Ta2Si (ditantalum silicide) [I4/mcm, no. 140], stoichiometric crystal by RPBE + transition-state theory with r²SCAN vibrations (remark: the same calculation in r2SCAN missed its lab check on diffusion in compounds; a lower path may exist) → Arrhenius activation energy of the c-axis mass-transport diffusion coefficient of Ta (not the tracer coefficient) at 300 °C 5.35 eV, base-10 logarithm of the net-transport diffusion coefficient of tantalum along [001], as distinct from its tracer value, in cm²/s at 100 °C -73.0, base-10 logarithm of the net-transport diffusion coefficient of tantalum along [001], as distinct from its tracer value, in cm²/s at 300 °C -47.8, base-10 logarithm of the net-transport diffusion coefficient of tantalum along [001], as distinct from its tracer value, in cm²/s at 400 °C -40.8
adsorbate-free monoclinic WO3(001) surface, ordered monolayer of the phosphonic acid C4H11O3P (R-PO(OH)2 → RPO3H* + H*, R = butyl, H* on a surface anion), 1.84 molecules per nm², 1 per cell by rev-vdW-DF2 (remark: this kind of calculation missed its lab check; such changes were mostly too negative; protons moved, so the layer isn't quite the equation's product) → work function change upon coating (vacuum level shift, no band bending) -1.19 eV
amorphous In-Ga-Zn oxide (In:Ga:Zn = 3:1:1), O atom (neighbours Ga at 1.80 Å (which has 4 O), In at 2.06 Å (4 O), Zn at 2.06 Å (5 O); 3.22 Å from the defect) at an O vacancy (charge 0; the missing O was bonded to 3 In and 1 Ga; nearest metals Ga at 1.6 Å, In at 1.8 Å, In at 2.4 Å, In at 2.7 Å and In at 3.4 Å), 1 eV broadening, energy scale calibrated to ZnO's measured peak by LAK with a full core hole on r²SCAN geometries (remark: not checked against measurements; a learned potential made the glass) → O K-edge absorption intensity at the top of peak 1 of 4 (as a cross section) 0.82 Mb, peak absorption cross section at the oxygen K edge (2nd peak out of 4) 0.90 Mb, oxygen K-edge X-ray absorption cross section at peak 3 of 4 0.61 Mb, O K-edge absorption cross section at the 4th of 4 peaks 0.51 Mb
amorphous mixed oxide of indium, gallium and zinc in the atomic proportions 4:1:1, In atom (bonded to 6 O; 3.32 Å from the defect) at an O vacancy (charge +2; the missing O was bonded to 3 In and 1 Ga; nearest metals Ga at 2.1 Å, In at 2.5 Å, In at 2.5 Å, In at 2.6 Å and Zn at 2.8 Å) by HSE06 on r²SCAN geometries (remark: such values missed their lab check, which had only other elements; a learned potential made the glass) → ¹¹⁵In C_Q -252 MHz
monoclinic HfO2 [P21/c], F on O's site next to interstitial H, charge -1, spin 1/2, on the O site with 3 Hf at a mean 2.08 Å, about C1 symmetry, nucleus: Hf with 7 O at 2.05 to 2.22 Å, 4.08 Å from the atom with the most spin by r²SCAN on HSE06 geometries (remark: this charge is never the stable one) → ∫(ρ↑ − ρ↓) dV over the atom's Voronoi cell 0.025 electrons
α-cristobalite SiO2(101) surface with 4.9 single silanol groups per nm², band of the Si-C stretch of CH3 bonded to Si (mixed with the skeletal bend at Si bonded to C, two N and O; one mode per cell) at the reacting site after the step O-H* + SiMe2(NMe2)2 → O-SiMe(NMe2)2* + CH4, 1.6 nm² cell by r²SCAN+rVV10 (remark: such values missed their lab check in r2SCAN+rVV10; the product may have lower forms) → harmonic frequency 769 cm-1
AlN (aluminum nitride) [P6_3mc, no. 186], wurtzite structure, in shear on (11-22) along [-1-123], other stresses relaxed by GGA-PBEsol → shear stress based on instantaneous area at a shear strain γ of 1.4% 1.77 GPa, shear stress based on instantaneous area at a shear strain γ of 3.5% 4.41 GPa, shear stress based on instantaneous area at a shear strain γ of 7% 8.63 GPa, shear stress based on instantaneous area at a shear strain γ of 10.5% 12.4 GPa, shear stress based on instantaneous area at a shear strain γ of 14% 15.4 GPa, shear stress based on instantaneous area at a shear strain γ of 17.5% 17.6 GPa
F at the Σ5 (001) twist grain boundary in bcc Mo, interstitial, 1.01 solute atoms per nm² by PBEsol + Landauer transport (remark: the same calculation in r2SCAN missed its lab check on pure metals' clean boundaries; may not be converged) → change in specific resistance relative to the clean grain boundary 0.060 fΩ m², resistance-area product 1.13 fΩ m², ⟨R⟩, average electron reflection probability 59.0 %, specific Landauer conductance (per unit area) 0.5210 ×10¹⁵ S/m²